Computed values

Q: What does r²SCAN+U give for AlCr2V3O12 in C2/m?
A: The shear modulus is 80 GPa and the Young's modulus is 206 GPa.

Task: estimate the DFT-r2SCAN result for Ag2ZnTiSe4 in No. 121.
Answer: shear modulus 12 GPa and Young's modulus 33 GPa

Task: estimate the DFT-r2SCAN result for LiVFeGe in No. 216.
Answer: shear modulus 78 GPa and Young's modulus 169 GPa

Task: estimate the r²SCAN+U result for GaCrVO4Br in No. 12.
Answer: shear modulus 52 GPa and Young's modulus 131 GPa

Task: estimate the DFT-r2SCAN result for Cu3In in No. 194.
Answer: shear modulus 37 GPa and Young's modulus 102 GPa

Task: estimate the DFT-r2SCAN result for Bi12TiO20 in No. 197.
Answer: shear modulus 32 GPa and Young's modulus 81 GPa

Task: estimate the DFT-r2SCAN result for RuPdAl2 in No. 123.
Answer: shear modulus 113 GPa and Young's modulus 285 GPa

Q: What does r²SCAN+rVV10 give for Ga3AlSb4 in No. 215?
A: The shear modulus is 34 GPa and the Young's modulus is 85 GPa.

Q: What does DFT-r2SCAN give for Pt2ThSe4 in No. 128?
A: The shear modulus is 33 GPa and the Young's modulus is 86 GPa.

Q: What does r²SCAN+rVV10 give for Sc2MgAl5 in No. 123?
A: The shear modulus is 74 GPa and the Young's modulus is 172 GPa.

Task: estimate the DFT-r2SCAN result for Rh2Ir in No. 141.
Answer: shear modulus 184 GPa and Young's modulus 462 GPa

Task: estimate the DFT-PBEsol result for Ti3Pt2AuO in Fd-3m.
Answer: shear modulus 62 GPa and Young's modulus 170 GPa

Task: estimate the r²SCAN+U result for YCuO3 in Pnma.
Answer: shear modulus 86 GPa and Young's modulus 223 GPa

Q: What does r²SCAN+rVV10 give for Tl5SrTiVS8 in No. 18?
A: The shear modulus is 9 GPa and the Young's modulus is 25 GPa.

Q: What does r²SCAN+U give for Cu3In2AlO6 in No. 193?
A: The shear modulus is 51 GPa and the Young's modulus is 137 GPa.

Task: estimate the DFT-r2SCAN result for δ-WO3.
Answer: shear modulus 43 GPa and Young's modulus 97 GPa

Q: What does DFT-r2SCAN give for MgGeAsP in No. 24?
A: The shear modulus is 32 GPa and the Young's modulus is 83 GPa.

Q: What does DFT-r2SCAN give for Os2GeSi2 in No. 60?
A: The shear modulus is 132 GPa and the Young's modulus is 332 GPa.

Task: estimate the DFT-r2SCAN result for RbK3Hg4Sb4Te10Se2 in No. 1.
Answer: shear modulus 8 GPa and Young's modulus 20 GPa

Task: estimate the DFT-r2SCAN result for HfTi3TaN5 in No. 44.
Answer: shear modulus 179 GPa and Young's modulus 447 GPa

Task: estimate the DFT-r2SCAN result for Sc3Os3Ge2Si in P-62m.
Answer: shear modulus 118 GPa and Young's modulus 292 GPa

Q: What does r²SCAN+D4 give for TiSe2 in No. 194?
A: The shear modulus is 18 GPa and the Young's modulus is 47 GPa.

Task: estimate the DFT-r2SCAN result for Na2Mg2Al(PO4)3 in C2.
Answer: shear modulus 22 GPa and Young's modulus 54 GPa

Task: estimate the DFT-r2SCAN result for InAl3Te6 in Pm.
Answer: shear modulus 15 GPa and Young's modulus 38 GPa